First-principles data

[r²SCAN+rVV10] LaYGa2O6 (space group C2/c): calculated E_gap = 4.35 eV
[HSE06 hybrid DFT] Ca2RuH6 (space group Fm-3m): calculated E_gap = 3.91 eV